DFT results

compound, case, theory, remark, mixing enthalpy ΔH_mix with respect to InVCGe and GaVCGe in the same 2D structure [meV atom⁻¹]
InGa2V3C3Ge3, sheet, MACE-MPA-0 (machine-learned potential), doubtful: the cell and its end members may not have kept one structure, -15.09